Calculated properties

CoNi2Ga (P4/mmm), uniaxial [001] strain of -1% by DFT-HSE06 → DOS near EF (about ±0.2 eV) 0.316 states/eV per atom, spin polarisation of the electronic states near the Fermi level -17.14 %, maximum spin magnetic moment on a single atom 2.074 μB
Ba2RuRhGe2 (P-4m2) by PET-OMat-S (machine-learned potential) → lowest q = 0 optical phonon frequency ν_opt (minus sign if imaginary) 86.86 cm^-1
Ba2IrO4 (I4/mmm), -1.5% uniaxial strain along [110] by DFT-PBEsol (remark: without LO-TO splitting) → maximum zone-center phonon frequency (no LO-TO splitting) 613 cm^-1
NaLi2SbBr6 (R-3), lattice parameters set to NaLi2AsBr6 values by DFT-PBEsol (remark: without LO-TO splitting) → maximum zone-center phonon frequency (no LO-TO splitting) 293 cm^-1